InGaSb2N4 (P3m1) by r2SCAN+rVV10 (remark: doubtful: it includes the strain energy of another functional's geometry) => E_f 0.2 eV atom⁻¹
ThBi2 (P4/nmm) by PBEsol => E_f -0.6 eV atom⁻¹
magnesium telluride (Fm-3m), started as P3221 by PET-MAD-S 1.6+D3(BJ) (machine-learned potential) => E_f -1.0 eV atom⁻¹ [experiment: MgTe (wurtzite (B4), P63mc): formation enthalpy -208 kJ/mol, or -1.08 eV/atom (298 K)]
titanium orthosilicate (P2) by MACE-MPA-0+D3(BJ) (machine-learned potential) => E_f -3.0 eV atom⁻¹
CuPt-ordered In2AsSb by LAK (remark: doubtful: it includes the strain energy of another functional's geometry) => E_f -0.4 eV atom⁻¹
WSn3Se8 (P-3m1) by rev-vdW-DF2 => E_f -0.2 eV atom⁻¹
SnCdO2 (P4/nmm) by LDA => E_f -1.0 eV atom⁻¹
RuCoNiSi6 (P3m1) by optB86b-vdW (remark: doubtful: it includes the strain energy of another functional's geometry) => E_f -0.4 eV atom⁻¹
zirconium titanate (P-4m2) by r²SCAN (remark: doubtful: it includes the strain energy of another functional's geometry) => E_f -3.4 eV atom⁻¹ [experiment: ZrTiO4 (Pbcn): formation enthalpy -2024.1 kJ/mol, or -3.4964 eV/atom (298 K)]
quaternary Heusler MnCoNiSn by PBE => E_f -0.1 eV atom⁻¹
IrCo2NiPt4 (P4/mmm) by LDA (remark: doubtful: it includes the strain energy of another functional's geometry) => E_f 0.1 eV atom⁻¹
PbB2SnO6 (R-3) by PBEsol => E_f -2.0 eV atom⁻¹
VNbC2 (Fd-3m) by r²SCAN (remark: doubtful: it includes the strain energy of another functional's geometry) => E_f -0.6 eV atom⁻¹
CSi3O8 (P3m1) by SevenNet-l3i5 (machine-learned potential) => E_f -2.2 eV atom⁻¹
TaAl (R-3m) by PET-OMAD-S (machine-learned potential) => E_f -0.1 eV atom⁻¹ [experiment: TaAl (phase not stated): formation enthalpy -19.2 kcal/mol (298 K)]
GaIn2AsSb2 (P3m1) by PBE => E_f -0.2 eV atom⁻¹
Co2CCl2 (P-3m1) by LDA (remark: doubtful: it includes the strain energy of another functional's geometry) => E_f -0.2 eV atom⁻¹
GaTaTe4 (P2/m) by MACE-MPA-0 (machine-learned potential) (remark: doubtful: it includes the strain energy of another functional's geometry) => E_f -0.2 eV atom⁻¹
KLaSn2Te6 (P4/mmm) by revPBE (remark: doubtful: it includes the strain energy of another functional's geometry) => E_f -0.5 eV atom⁻¹
In2AsP (P-4m2) by PBE => E_f -0.2 eV atom⁻¹
Hg3SSeTe (P3m1) by revPBE+D3 => E_f -0.3 eV atom⁻¹
SrCaHf2O6 (P4/mmm) by MACE-MPA-0+D3(BJ) (machine-learned potential) => E_f -3.5 eV atom⁻¹
Cs2IrCl3I3 (R3m) by r²SCAN (remark: doubtful: it includes the strain energy of another functional's geometry) => E_f -1.2 eV atom⁻¹
ZrSi2C2Sn (Imm2) by r²SCAN (remark: doubtful: it includes the strain energy of another functional's geometry) => E_f 0.1 eV atom⁻¹